First-principles data

Rh2ZnO4 (Fd-3m, No. 227), element: O by r²SCAN, harmonic => 1D u_rms(O) at 298 K (r2SCAN) 0.068 Å
HfZr4O (C2/c), element: O by r²SCAN, harmonic => 1D u_rms(O) at 298 K (r2SCAN) 0.073 Å